Simulation summary

Task: estimate the ωB97X-D3(BJ) result for the product adduct Mo(N(CH₃)₂)3(NH₂NH)···HN(CH₃)₂ of the gas-phase protolysis of Mo(N(CH₃)₂)4 by N₂H₄ (calculated as a singlet).
Answer: separation of the hydrogen and nitrogen atoms between which the reaction forms a bond 1.02 angstrom and Mayer bond order of the H–N bond formed in the reaction 0.91

Task: estimate the ωB97X-D3(BJ) result for the product complex of the gas-phase protolysis Mo((CH3)3CN)2(N(CH3)2)2 + H2O2 → Mo((CH3)3CN)2(N(CH3)2)(OOH) + HN(CH3)2 (singlet).
Answer: separation of the hydrogen and nitrogen atoms between which the reaction forms a bond 1.02 angstrom and Mayer bond order of the H–N bond formed in the reaction 0.93

Q: What does ωB97X-D3(BJ) give for the reactant complex of the gas-phase protolysis Ti(N(CH3)2)4 + H2O2 → Ti(N(CH3)2)3(OOH) + HN(CH3)2 (singlet)?
A: The separation of the hydrogen and nitrogen atoms between which the reaction forms a bond is 1.91 angstrom and the Mayer bond order of the H–N bond formed in the reaction is 0.06.